1. La8PdSn2 (C2/m): DFT (r2SCAN) palladium electric field gradient (V_zz) -1.61 ×10²¹ V/m², EFG asymmetry parameter η at the Pd site 0.50, magnitude of the Pd quadrupole coupling constant 25.7 MHz, maximum palladium nuclear quadrupole resonance (NQR) frequency 7.37 MHz, tin electric field gradient (V_zz) 6.09 ×10²¹ V/m², EFG asymmetry parameter η at the Sn site 0.54
2. V5CrGa2 (I4/mmm): DFT (r2SCAN) chromium electric field gradient (V_zz) 4.49 ×10²¹ V/m², EFG asymmetry parameter η at the Cr site 0.00, magnitude of the Cr quadrupole coupling constant 16.3 MHz, maximum chromium nuclear quadrupole resonance (NQR) frequency 8.14 MHz, gallium electric field gradient (V_zz) -4.12 ×10²¹ V/m², EFG asymmetry parameter η at the Ga site 0.00
3. Ca2TeBr2 (P-3m1): r2SCAN+rVV10 bromine electric field gradient (V_zz) -4.36 ×10²¹ V/m², EFG asymmetry parameter η at the Br site 0.00, magnitude of the Br quadrupole coupling constant 32.5 MHz, maximum bromine nuclear quadrupole resonance (NQR) frequency 16.3 MHz
4. Pt3Te2 (C2/c): DFT (r2SCAN) tellurium electric field gradient (V_zz) 7.02 ×10²¹ V/m², EFG asymmetry parameter η at the Te site 0.78